ωB97M-V/SMD//B3LYP-D4 run on intermediate formed during Ga–N scission of the GaN model cluster Ga(OH)2(H2O)-NHGa(OH)2(H2O) by aqueous NH3, 3 further explicit waters, etchant at 1 mol/L, a path on which the metal first binds the new group; at this point: with the bond whole and a new group other than water on the metal finished: Wiberg bond order (WBO) of the gallium–nitrogen bond to the leaving group = 0.50